First-principles data

Formula; Space group; System; Theory; Remark; Result
Ga vacancy near the interface of amorphous Al2O3 on β-Ga2O3(-201); -; 2.3 Å from interface 1 on the β-Ga2O3 side; r²SCAN; "one site in one model; shallow levels aren't counted; includes a wider rearrangement of the stack"; "preferred charge state for Fermi level at VBM (β-Ga2O3) 2 e; equilibrium charge state for EF at EC of β-Ga2O3 -3 e"
antipolar orthorhombic (Pbca) ZrO2 with Se on 1.56% of the anion sites; -; stress-free, Zr32O63Se cell; r²SCAN; not checked against measurements; energy referenced to the polar Pca21 structure -12.3 meV per formula unit
BN; F-43m, No. 216; Li_B; DD-RSH-CAM; -; "highest thermodynamically stable charge state 1 e; lowest value of q among the stable charge states -2 e"
bare (110)-oriented tungsten surface; -; "C atom (bonded to 2 C and N, and to W of the surface; C-C 1.42 to 1.46 Å, C-N 1.44 Å, C-surface W 2.43 Å) of intact adsorbed benzotriazole, at a coverage of 0.88/nm²"; RPBE ΔSCF on r²SCAN+rVV10 geometries; not checked against measurements; core-level C 1s binding-energy shift (relative to C bonded to N and 2 C in gaseous benzotriazole, 1.36, 1.39 and 1.41 Å from its heavy neighbours, after adding the adsorbate-free surface's work function) -1.19 eV
Si–O cleavage reaction Si(CH3)2(OH)–OSi(OH)3 + HF + HCl in water (cluster model of low-k OSG); -; associative mechanism, not the lowest pathway located, 3 additional explicit waters, preformed etchant complex at 1 mol/L; LC-ωPBE-D3(BJ)/SMD//B3LYP-D4; this method missed its lab check; Gibbs free energy of activation ΔG‡ at 25 °C for the greatest climb from the reactants or any previously reached minimum 73.5 kJ/mol
reaction Si3H8* → SiH3SiHSiH3* + H* on Ni/Si-terminated NiSi(111) precovered with 1.9 (EtCp) per nm²; -; simulation cell of 1.54 nm² in the surface plane; harmonic transition-state theory on RPBE//rev-vdW-DF2; -; "common logarithm of the rate constant of the back reaction in s⁻¹ per site, at 300 °C and unit coverages -2.8; log10 of the probability of reaction per impinging gas molecule at 300 °C, provided the layer does not block it -12.7"
beta-Si3N4; -; C_Si, spin-polarized, total moment 0 μB at charge state -2 and 1 μB at charge state -3; HSE; "one charge is never the lowest (negative U); one vibration describes it poorly; from an extrapolated curve; such barriers missed their lab check, and real ones can be far lower"; non-radiative electron-capture barrier by Marcus theory, starting from charge state -2 0.40 eV
single germanium adatom supported on monolayer PtS2 in the 1T phase; -; -; GGA-PBEsol; the same calculation in r2SCAN+rVV10 missed its lab check on barriers; adatom migration barrier for hopping in the most favorable direction 0.164 eV
NbN; P-6m2, No. 187; vacancy-assisted Li migration, on the Nb sublattice, in a pair with one Nb vacancy; r²SCAN; -; "Bader charge on Li at the saddle point 0.85 e; m_Li at the TS 0.02 μ_B; relaxation volume at the saddle point -7.8 Å3; minimum Li-N distance at the transition state 2.08 Å; minimum Li-Nb distance at the transition state 2.58 Å"
SiMeCl3 adsorbed on bare monoclinic HfO2(-111); -; 0.76 intact molecules per nm²; r²SCAN+rVV10; at best metastable, as a reacted form is lower in r2SCAN+rVV10; "shortest adsorbate–surface Cl–Hf distance 2.64 Å; shortest adsorbate–surface Si–O distance 1.71 Å; largest Δr(Si–Cl) upon adsorption 0.205 Å; largest Δr(Si–C) upon adsorption 0.028 Å; largest Δr(C–H) upon adsorption 0.002 Å"
interstitial La in organosilicate glass (SiCOH) with a methyl-to-Si ratio of 1; -; q = +1 e, averaged over the simulation cells; PBEsol on r²SCAN geometries; "not checked against measurements; the glass is a bond-switching model; a saddle is unconfirmed; a lower path may be missing; charge or spin leaves the guest in some cells"; ΔE‡ for 10 Å migration from the lowest-energy site 2.97 eV
reaction of the F⁻ anion with Si(OH)2F–OSi(OH)3 (model compound for SiO2) that cleaves the Si–O linkage in water; -; explicit solvation by 6 further H2O, 1 mol dm⁻³ etchant, by an associative mechanism; r²SCAN-D4/SMD//B3LYP-D4; "this method missed its lab check; the change with temperature is unreliable"; decadic logarithm of the Eyring–Polanyi rate per bond in s⁻¹ at 80 °C with etchant at 1 mol dm⁻³ 4.4